{"compound": "CoSi", "space_group": "P2_13", "system": "random distribution of interstitial carbon, 3.1 for every 100 sites of the host lattice, starting from ferromagnetic order", "method": "DFT (PBEsol)", "remark": "the interstitials may not be on their most stable site", "typical distance from C to the nearest C [Å]": 2.75, "typical distance from C to the nearest Co [Å]": 1.87, "typical distance from C to the nearest Si [Å]": 1.88, "typical distance from Co to the nearest Co [Å]": 2.67, "typical distance from Co to the nearest Si [Å]": 2.30, "typical distance from Si to the nearest Si [Å]": 2.68}